Simulation summary

Cr<sub>4</sub>Ga [I4/m, No. 87]
functional: DFT-LDA
remark: doubtful: it includes the strain energy of another functional's geometry
ΔH<sub>f</sub>: -0.02 eV atom⁻¹

SrPtAs<sub>2</sub> [Cmcm, No. 63]
functional: PET-OMat-S (machine-learned potential)
ΔH<sub>f</sub>: -0.82 eV atom⁻¹

Ca<sub>5</sub>Pd<sub>4</sub>Ag [P4/mmm, No. 123]
functional: SG4
remark: doubtful: it includes the strain energy of another functional's geometry
ΔH<sub>f</sub>: -0.49 eV atom⁻¹

Ba4ZrRu3O12 [R-3m]
functional: HSE06 hybrid DFT
remark: doubtful: it includes the strain energy of another functional's geometry
ΔH<sub>f</sub>: -2.27 eV atom⁻¹

YLuH2O2S2 [Pm]
functional: HSE06 hybrid DFT
ΔH<sub>f</sub>: -2.20 eV atom⁻¹

B<sub>4</sub>AlSb<sub>2</sub>PAs<sub>2</sub> [Imm2, No. 44]
functional: BEEF-vdW
ΔH<sub>f</sub>: 0.15 eV atom⁻¹

Pb<sub>5</sub>STe<sub>2</sub>Se<sub>2</sub> [Imm2, No. 44]
functional: HSE06 hybrid DFT
ΔH<sub>f</sub>: -0.51 eV atom⁻¹

Y4Ni6TlInGe8 [I-42m]
functional: r2SCAN meta-GGA
ΔH<sub>f</sub>: -0.56 eV atom⁻¹

ZrTi3Co2Ni2Ge4 [Pm]
functional: PET-OMat-S (machine-learned potential)
ΔH<sub>f</sub>: -0.65 eV atom⁻¹

MgBeGe2P3Sb [P1]
functional: DFT (PBEsol)
ΔH<sub>f</sub>: -0.14 eV atom⁻¹

Sc<sub>2</sub>AgGa [P4/mmm, No. 123]
functional: PET-OMAD-S (machine-learned potential)
ΔH<sub>f</sub>: -0.48 eV atom⁻¹

TlIn<sub>4</sub>I<sub>5</sub> [Immm, No. 71]
functional: MACE-MPA-0 (machine-learned potential)
ΔH<sub>f</sub>: -0.64 eV atom⁻¹

CaAu<sub>5</sub>GaGe [Imm2, No. 44]
functional: HSE06 hybrid DFT
remark: doubtful: it includes the strain energy of another functional's geometry
ΔH<sub>f</sub>: -0.30 eV atom⁻¹

Co<sub>3</sub>IrAl<sub>2</sub>Ga<sub>2</sub> [Pmmm, No. 47]
functional: DFT-LDA
remark: doubtful: it includes the strain energy of another functional's geometry
ΔH<sub>f</sub>: -0.53 eV atom⁻¹

Mo3Co [Pm-3n]
functional: BLYP
remark: doubtful: it includes the strain energy of another functional's geometry
ΔH<sub>f</sub>: 0.10 eV atom⁻¹

Cs<sub>2</sub>Tl<sub>3</sub>I<sub>2</sub>Br<sub>3</sub> [C2/m, No. 12]
functional: HSE06 hybrid DFT
ΔH<sub>f</sub>: -1.28 eV atom⁻¹